Simulation summary

DFT-PBE gives Ba₄BiAs in Cmcm ((100)-plane biaxial strain: +2.25%) (remark: doubtful) an energy relative to the unstrained cell of 7.100 meV/atom.
PET-OMAD-S (machine-learned potential) predicts that Pt₄GeSi₃ in Pm ((001)-plane biaxial strain: -1%) has an energy relative to the unstrained cell of 2.447 meV/atom and a mean in-plane stress, positive in tension of -2.617 GPa.
DFT-PBE gives MgAuSn in F-43m (on the lattice of MgCuSn) an elastic constant C44 of 36.26 GPa, a Poisson's ratio (Hill average) of 0.380, a longitudinal speed of sound in a polycrystal of 4.227 km/s, a transverse speed of sound in a polycrystal of 1.862 km/s and an elastic Debye temperature of 229.3 K.
DFT-PBEsol gives CdSiCS in P3m1 a hole mass (harmonic mean over directions) of 0.431 m_e.
DFT-PBEsol predicts that chalcopyrite BeSnAs2 in I-42d (-0.5% uniaxial strain along [110]) (remark: without LO-TO splitting) has a top optical phonon of 535 cm-1.
DFT (LDA) gives SrAl₂TiO₆ in I4̄2m a computed smallest direct gap of 1.723 eV.
DFT-PBE gives Li6SbBi in R-3m an energy of formation of -0.6 eV/atom.
DFT-r2SCAN gives Nb2Cr2CN in P4mm (-4.5% uniaxial strain along [100], other dimensions held) a mean distance to the nearest neighbour of 2.062 Å, a shortest distance from C to its first shell of neighbours of 2.052 Å and a longest distance from C to its first shell of neighbours of 2.278 Å.
DFT-PBE predicts that FePtMn in Imm2 (remark: not the ground state) has an energy of formation of 0.0 eV/atom.
GLLB-SC gives W₂Mo₂SeTe₇ in P3m1 a computed smallest direct gap of 0.891 eV.
EAM (force field) predicts that PtNi4Cu5 in P4/mmm (remark: doubtful: it relaxed to a cell whose proportions differ from the given one's by over 8%) has a lowest optical phonon at the zone centre (negative if imaginary) of 62.06 cm⁻¹.
DFT-PBE predicts that InGaO₃ in Cm (strained +1.5% in shear between [010] and [100]) has a mean distance to the nearest neighbour of 1.977 Å, a shortest distance from Ga to its first shell of neighbours of 1.899 Å and a longest distance from Ga to its first shell of neighbours of 2.125 Å.
SevenNet-l3i5 (machine-learned potential) predicts that Au₇Cu₃ in C2 ((100)-plane biaxial strain: -3%) has an energy relative to the unstrained cell of 11.11 meV/atom and a mean in-plane stress, positive in tension of -3.341 GPa.
HSE06@PBE gives AlB₂N₃ in Amm2 (P = 4 GPa) a computed band gap of 3.5 eV.
revPBE predicts that NiO in R3̄m (-2.4% strain applied along the [0001] axis) has a hole mass (harmonic mean over directions) of 1.081 m_e and a largest spin moment on one atom of 1.341 μB. Experimentally, unstrained NiO (NaCl type, rhombohedrally distorted, R-3m) has an ordered moment of 1.8 μB (for Ni). Experimentally, unstrained NiO (rocksalt, Fm-3m) has a hole mass of 6 m_e.
MACE-MPA-0 (machine-learned potential) predicts that PbMg₃S₄ in R3m has an energy of formation of -1.1 eV/atom.
DFT-PBE predicts that PrNi₂Sb₂ in I4/mmm (remark: not the ground state) has a volume of 21 Å³/atom.
DFT-HSE06 predicts that a sheet of WSeTe has a computed smallest direct gap of 1.737 eV.
PBEsol+D3 gives ZnSiO₃ in Imm2 ((010)-plane biaxial strain: +1%) a computed smallest direct gap of 2.585 eV.
DFT-PBEsol predicts that WS₃ in P4/ncc has an energy of formation of -0.4 eV/atom.
DFT-PBE predicts that spinel ZnIn2O4 in Fd-3m (+1.2% uniaxial strain along [001]) has an energy relative to the unstrained cell of 0.681 meV/atom and a uniaxial stress, positive in tension of 1.479 GPa.
DFT (LDA) gives ZrGe2O6 in C222 an energy of formation of -2.4 eV/atom.
GW (G0W0@PBEsol) predicts that rock-salt MgO has a computed smallest direct gap of 6.922 eV. Measurements on it find a band gap of 8.0 eV (NaCl type).
SevenNet-0 (machine-learned potential) predicts that Ti₃Nb₂Cr₃N₈ in Pm has an energy of formation of -1.0 eV/atom.